| Compound | Space group | System | Functional | Remark | Substitutional energy [eV] |
|---|---|---|---|---|---|
| hexagonal LaYNi4Ga2 | P-6m2 | Zn replacing Ni (next to 3 Ga, 1 La, 3 Ni and 3 Y), 1-in-16 replacement | TM | doubtful: it includes the strain energy of another functional's geometry | 0.20 |